When a Ga atom (bonded to 5 O; to 4 O without the defect; 3.39 Å from the defect) at an O vacancy (charge +2; the missing O was bonded to 2 Ga and 1 Zn; nearest metals Zn at 2.2 Å, Ga at 2.9 Å, Ga at 3.4 Å, Ga at 3.4 Å and Zn at 3.4 Å) in gallium zinc oxide (amorphous, 2 Ga per 1 Zn) is calculated with DFT-r2SCAN (remark: such values missed their lab check; a learned potential made the glass; includes a lasting rearrangement of the glass), the ⁷¹Ga quadrupole coupling constant (C_Q) is 28.0 MHz and the electric field gradient asymmetry parameter is 0.67.

When a Mo atom (in Cl3Mo; bonded to 3 Cl, and to 2 O of the surface) of the adsorbed product of the step O-H* + O-MoCl4* → (O)2MoCl3* + HCl (earlier: MoCl5 binds at O-H and loses Cl as HCl) on amorphous SiO<sub>2</sub> surface at a coverage of 4.1 OH per nm² (coverage 0.69 per nm²) is calculated with HSE06 ΔSCF on r2SCAN+rVV10 geometries (remark: not checked against measurements; one small patch, and a learned potential made the glass; the surface is metastable, as it has a lower form; the product may have lower forms; less sure, as electrons probably drifted into a level that the hole pulls down; about the mean of a spin-split line; functionals disagree widely; less sure for a transition metal in a compound), the core-level Mo 3d5/2 binding-energy shift relative to Mo bonded to 6 C in gaseous hexacarbonylmolybdenum is 4.65 eV.

When an O vacancy with added 2 H near the interface of SiO2 on Si(001) (model 2) (5.2 Å into the amorphous SiO2 from interface 1) is calculated with DFT-r2SCAN (remark: one site in one model; not checked against measurements), the binding energy (positive if bound) relative to 2 separate atoms of interstitial H 5.3 Å into the amorphous SiO2 (Fermi level at the VBM of Si) is 3.78 eV, the binding energy (positive if bound) relative to 2 separate atoms of interstitial H 5.3 Å into the amorphous SiO2 (Fermi level at mid-gap of Si) is 4.54 eV and the binding energy (positive if bound) relative to 2 separate atoms of interstitial H 5.3 Å into the amorphous SiO2 (Fermi level at the CBM of Si) is 4.53 eV.

When the CH<sub>3</sub>C* + O* → CH<sub>2</sub>C* + OH* step on the (100) surface of Ir is calculated with rev-vdW-DF2 (remark: not checked against measurements), the energy of reaction with all species adsorbed separately is 0.07 eV.

We ran DFT-r2SCAN on vacancy-assisted Pt migration in hexagonal TiB<sub>2</sub> (space group P6/mmm) (on Ti's site, paired with a vacancy of Ti) (remark: not checked against measurements; activation energies built on it missed their lab check) and found that its barrier to migration parallel to the (001) plane is 5.26 eV, its upper bound on the 3D migration barrier is 8.94 eV and its highest transition-state energy among the impurity hops, referenced to the ground-state impurity–vacancy complex is 2.15 eV.

When a neutral Se atom on As's site in clean (110) surface of AlAs (1.36 nm² cell) is calculated with HSE06-D3(BJ)//r2SCAN+rVV10 (remark: r2SCAN+rVV10 missed its lab check; its electronic state is in doubt; may include the trapping of the dopant's carrier), the segregation energy from the sixth atomic layer to the top atomic layer, negative if favourable is -0.86 eV, the segregation energy from the 6th to the 2nd atomic layer, negative if favorable is -0.05 eV, the subsurface segregation energy from layer 6 to layer 3, negative if favored is -0.33 eV and the segregation energy from the sixth to the fourth atomic layer, negative if favourable is -0.24 eV.

We ran DFT-HSE06 on a Cu<sub>Sn</sub> center in tetragonal rutile SnO<sub>2</sub> (charge 0, spin 3/2, about C2v symmetry, nucleus: Sn with 6 O at 2.05 to 2.09 Å, 3.15 Å from the atom with the most spin, mean of 2 alike) (remark: the ground state is unsure; the isotropic part lacks core polarization) and found that its Fermi contact term of the ¹¹⁹Sn hyperfine interaction is 71.9 MHz and its axial component b of the tin-119 hyperfine tensor (A∥ = A<sub>iso</sub> + 2b) is -1.13 MHz.

When an O atom (bonded to 3 In and 1 Zn at 1.92 to 2.22 Å) in indium zinc oxide (amorphous, 5 In per 1 Zn) (defect-free, quenched sample 4) is calculated with DFT-r2SCAN (remark: such values missed their lab check; a learned potential made the glass), the nuclear quadrupole coupling constant C_Q of ¹⁷O is -2.03 MHz and the electric field gradient asymmetry parameter is 0.87.